Compound; Symmetry; System; Theory; Remark; Result
Hf₅Zn(110); P4/mmm, No. 123; t_film = 4.4 Å; HSE06 hybrid DFT; doubtful: it includes the strain energy of another functional's geometry; surface formation energy 1.66 J m-2
La₂Pt₄PdGa₃; C222, No. 21; lead on the gallium site (PbGa) (8-fold site), 1 out of 9; HSE12; -; density of states within about 0.4 eV of the Fermi energy 0.332 states/eV per atom
BaSrMn2O5; P4/mmm; neutral O vacancy (site 1 of 2), 36-atom cell, from the pure elements; r2SCAN meta-GGA; not the ground state; formation energy 3.68 eV
Zr3SnN; Cmcm; -; r2SCAN-L; -; density of states within about 0.4 eV of the Fermi energy 0.504 states/eV per atom